{"compound": "first transition state in the aqueous oxidation of the Si-Si bond of Si(SiH3)2F-SiH3 (a cluster model of silicon) by peracetic acid", "system": "3 further explicit waters, etchant at 1 mol/L, multistep oxidation; at this point: Si-O forms and 2 H transfers", "method": "B3LYP-D4/C-PCM", "Si–Si distance to the leaving group [Å]": 2.363, "magnitude of the unstable-mode frequency [cm⁻¹]": 511, "internuclear distance of the nascent Si–O bond [Å]": 1.983, "∠(incoming group···central atom–leaving group) [degrees]": 82}
{"compound": "SiH2(SiH3)–SiH3 molecule in water", "system": "initial state, bond at the dash not yet attacked", "method": "B3LYP-D4/C-PCM", "Si–Si distance to the leaving group [Å]": 2.348}
{"compound": "the first intermediate in the aqueous cleavage of the Si-Si bond of SiH2(SiH3)-SiH3 (a cluster model of silicon) by HF2⁻", "system": "3 further explicit waters, etchant at 1 mol/L, associative path; at this point: adduct", "method": "B3LYP-D4/C-PCM", "Si–Si distance to the leaving group [Å]": 2.344, "Si–F distance to the incoming group [Å]": 1.926, "angle between the newly formed bond and the leaving-group bond [degrees]": 91}
{"compound": "first transition state in the aqueous cleavage of the Si-Si bond of Si(SiH3)2(OH)-SiH3 (a cluster model of silicon) by HO2⁻ (keeping its O-O bond)", "system": "3 further explicit waters, etchant at 1 mol/L, associative path; at this point: Si-O forms", "method": "B3LYP-D4/C-PCM", "Si–Si distance to the leaving group [Å]": 2.352, "magnitude of the unstable-mode frequency [cm⁻¹]": 88, "internuclear distance of the nascent Si–O bond [Å]": 2.301, "∠(incoming group···central atom–leaving group) [degrees]": 82}